Simulation summary

- bare monoclinic HfO2(001), surface Hf atom (bonded to 5 O, and to O and F of the adsorbate; 1.2 Å below the adsorbate-free surface's top heavy atom) beside reacted hexafluoroacetylacetone (enol) (split into C5HF6O2 (on Hf and O) and H (on O)), coverage 0.95 per nm²: PBEsol ΔSCF on r²SCAN+rVV10 geometries (remark: its lab check passed, but had no case like this; the surface is metastable, as it has a lower form; its calibration, in a metal, may not carry over; other products may be lower; less sure for a transition metal in a compound) Hf 4f7/2 core-level binding energy (CLBE, from the surface's pre-adsorption vacuum level, aligned to one measured peak) 21.83 eV